| Crystal | Space group | System | Functional | Remark | Result |
|---|---|---|---|---|---|
| Co2 Pt1 W1 | I-4m2 | - | HSE06 | doubtful: it includes the strain energy of another functional's geometry | formation energy -0.13 eV/atom |
| F1 H3 N4 Zn8 | C222 | - | LDA | doubtful: it includes the strain energy of another functional's geometry | energy of mixing from Zn2NF and Zn2NH in the I41/amd structure -8.945 meV/atom |
| C2 Nb1 Ti1(110) surface | P4/mmm | 4.4 Å film | r2SCAN | - | surface energy 1.80 J/m2 |
| Bi1 Cu1 Yb1 | P6_3mc | - | PBEsol | - | volume 22.3 Å³/atom |
| Co5 Ga2 Mn1 | I4/mmm | - | r2SCAN | - | transverse speed of sound in a polycrystal 3.311 km/s; elastic Debye temperature 485.2 K |
| Al1 Zn1 Zr2(010) surface | Amm2 | 8.4 Å film | r2SCAN | - | density of states within about 0.2 eV of the Fermi level 1.036 states/eV per atom |
| PtNi3Cu2Al4 | P3m1 | - | PET-OMat-S (machine-learned potential) | - | bulk modulus 138 GPa |
| L10 NiFe | P4/mmm | Cu substituting for Fe, 1 in 16 | r²SCAN+rVV10 | - | density of states within about 0.4 eV of the Fermi level 0.621 states/eV per atom; spin polarisation near the Fermi level -56.24 %; net spin moment of the cell 53.89 μB; largest spin moment on one atom 3.033 μB |
| Ir1 Ta1 | Pmma | Pb on the Ir site (site 2 of 2), 1 in 12 | r2SCAN | - | density of states within about 0.4 eV of the Fermi level 0.694 states/eV per atom |
| Br6 Cd1 Cs1 Sc1(11-20) surface | P312 | 10.5 Å film | PBEsol | - | ionization energy 6.78 eV |
| Pt5 Ti4 Zn1 | P4/mmm | - | SevenNet-l3i5 (machine-learned potential) | - | bulk modulus 161 GPa |
| Pb10Mg2Te3Se6S3 | I4/mmm | - | HSE06 | doubtful: the cell and its end members may not have kept one structure | energy of mixing from Pb5MgSe3S3 and Pb5MgTe3Se3 in the P4/mmm structure 10.40 meV/atom |
| Ba6 Cu1 Ni1(11-20) surface | P-31c | 7.6 Å film | r²SCAN+rVV10 | - | density of states within about 0.2 eV of the Fermi level 1.009 states/eV per atom |
| Ge1 La8 P4 Se2 Si1 | P-1 | - | PET-MAD-S 1.6 (machine-learned potential) | - | shear modulus (Hill average) 36.92 GPa; Young's modulus (Hill average) 92.69 GPa; highest zone-centre vibration of the computed cell 254.4 cm⁻¹; energy of mixing from La4GeP2Se and La4SiP2Se in the P-1 structure 1.105 meV/atom; Poisson's ratio (Hill average) 0.255; longitudinal speed of sound in a polycrystal 4.548 km/s |
| Al3 As1 Ga3 Sb5 | P3m1 | Cd on the Ga site (site 2 of 3), 1 in 12 | r²SCAN50 | - | calculated gap between filled and empty levels 0.000 eV |
| Pb2SnMgTe4 | P-1 | - | sX-LDA | - | calculated band gap 0.57 eV |